We ran r²SCAN on SrSnSe2 (Cm) and found that its formation enthalpy is -1.40 eV/atom.

We ran SevenNet-l3i5 (machine-learned potential) on Zr4P3O (Cmmm) (remark: without LO-TO splitting) and found that its ω_max(Γ) is 438 cm-1.

When HfTi3O8 (Immm) (+1.6% uniaxial strain along [100]) is calculated with HSE, the maximum distance from O to its first-shell neighbors is 2.075 angstrom and the mean ε_trans is -0.532 %.

When InAlCl6 (C2) is calculated with DFT-LDA, the formation enthalpy is -1.55 eV/atom.

We ran r²SCAN on UZr2O6 (C2/m) and found that its formation enthalpy is -3.71 eV/atom.

We ran HSEsol on Ti2Ag3 (I4/mmm) and found that its cell volume per atom is 16.7 A^3/atom.

We ran GGA-PBEsol on Pt6AgAu (P4/mmm) (biaxial ε_∥ = -1.5%, (001) plane) (remark: doubtful) and found that its energy relative to the unstrained structure is 5.552 meV per atom.

When hexagonal SrNiO3 is calculated with PET-MAD-S 1.6 (machine-learned potential), the cell volume per atom is 11.9 A^3/atom.